{"compound": "fluorinated wurtzite ZnO(10-10) (F coverage 11.9 nm⁻²)", "system": "F atom (bonded to C; one of 6 alike) of intact adsorbed hexafluoroacetylacetone (enol), coverage 0.75 per nm²", "method": "HSE06 ΔSCF on r2SCAN+rVV10 geometries", "remark": "not checked against measurements; the surface is metastable, as it has a lower form; at best metastable, as a reacted form is lower; a bond of the surface opens", "core-level F 1s binding-energy shift relative to F bonded to C in gaseous Hhfac, a mean over 6 such atoms [eV]": 0.21}
{"compound": "bare (111)-oriented platinum surface", "system": "F atom (bonded to Pt of the surface; one of 2 alike) of reacted XeF2 (split into Xe (on Pt) and 2 × F (on Pt)), coverage 0.94 per nm²", "method": "PBEsol ΔSCF on r2SCAN+rVV10 geometries", "remark": "not checked against measurements; other products may be lower", "F 1s BE shift (after adding the work function of the surface without adsorbates, reference: F attached to Xe in XeF2 vapor) [eV]": -4.06}
{"compound": "hydroxylated monoclinic HfO2(001), with 7.6 bridging OH per nm²", "system": "F atom (bonded to Hf of the surface) of reacted HF (split into F (on Hf) and H (on O)), coverage 0.95 per nm²", "method": "HSE06 ΔSCF on r2SCAN+rVV10 geometries", "remark": "not checked against measurements; other products may be lower", "F 1s BE shift (reference: F attached to H in HF vapor) [eV]": -5.36}
{"compound": "Si(100)-(2×1) slab with one OH at the same end of every dimer in a row and one H at the opposite end", "system": "F atom (bonded to Ta; F-Ta 1.85 Å) of intact adsorbed TaF5, coverage 0.85 per nm²", "method": "r2SCAN ΔSCF on r2SCAN+rVV10 geometries", "remark": "not checked against measurements; the surface is metastable, as it has a lower form; less sure, as electrons probably drifted into a level that the hole pulls down", "F 1s CLS relative to gas-phase TaF5 (F bonded to Ta, averaged over 5 atoms) [eV]": -2.27, "ΔBE_final(F 1s) vs. F bonded to Ta in gas-phase TaF5, averaged over 5 atoms of this kind [eV]": -1.45}
{"compound": "pristine (0001) facet of α-phase Al2O3", "system": "F atom (bonded to Si) of intact adsorbed SiF2, coverage 0.73 per nm²", "method": "PBEsol ΔSCF on r2SCAN+rVV10 geometries", "remark": "not checked against measurements; partly dissociated, with a bond stretched by over 18%; at best metastable, as a reacted form is lower", "F 1s BE shift (reference: F attached to Si in SiF2 vapor) [eV]": -2.39}
{"compound": "O/TiN(111) (1 ML in bulk-continuation N sites, 1/3 of the O present as OH)", "system": "F atom (bonded to Ti of the surface; accepting an H bond from O) of reacted ClF3 (split into Cl (on Ti), 2 × F (on Ti) and HF (with H from the slab, with no bond to the surface)), coverage 1.08 per nm²", "method": "r2SCAN ΔSCF on r2SCAN+rVV10 geometries", "remark": "not checked against measurements; an idealized termination; other products may be lower", "ΔEB(F 1s) + Φ(adsorbate-free surface), relative to the average over 3 F bonded to Cl in gaseous ClF3 [eV]": -5.16, "initial-state part of the F 1s shift (relative to F bonded to Cl in gaseous ClF3, a mean over 3 such atoms, after adding the adsorbate-free surface's work function) [eV]": -2.81, "final-state (screening) part of the F 1s shift (relative to F bonded to Cl in gaseous ClF3, a mean over 3 such atoms, after adding the adsorbate-free surface's work function) [eV]": -2.35}
{"compound": "uncovered, distorted (100) face of TaN in its cubic phase", "system": "F atom (bonded to B) of intact adsorbed BF3, coverage 0.65 per nm²", "method": "RPBE ΔSCF on r2SCAN+rVV10 geometries", "remark": "not checked against measurements; the thin slab distorts; the surface is metastable, as it has a lower form; the slab is probably too thin, so it may be 0.4 eV off", "F 1s BE shift (after adding the work function of the surface without adsorbates, reference: F attached to B in BF3 vapor) [eV]": -4.34}
{"compound": "bare (0001)-oriented cobalt surface", "system": "F atom (bonded to 3 Co of the surface; one of 3 alike) of reacted ClF3 (split into Cl (on Co) and 3 × F (on Co)), coverage 1.19 per nm²", "method": "RPBE ΔSCF on r2SCAN+rVV10 geometries", "remark": "not checked against measurements; other products may be lower", "ΔEB(F 1s) + Φ(adsorbate-free surface), relative to the average over 3 F bonded to Cl in gaseous ClF3 [eV]": -4.48}